* CoRh2Se4 (C2/m): DFT (PBEsol) DOS near E_F (about ±0.2 eV) 0.690 states/eV per atom, spin polarization ratio near the Fermi energy -16.46 %, maximum local spin moment 0.567 μ_B